Calculated properties

hexagonal HfZr5N6 (space group P-6m2), -2.4% (11-20) biaxial strain by DFT-PBE -> a-axis lattice constant 3.140 Å, lattice constant c 16.08 Å, mass density 8.537 g/cm3, mean NN distance 2.236 Å, distance from nitrogen to the closest atom in its first coordination shell 2.222 Å, longest N bond length in the first coordination shell 2.292 Å
SnSi3C2Ge2 (space group P3m1) by PET-OMAD-S (machine-learned potential) -> average volume per atom 16.7 A^3/atom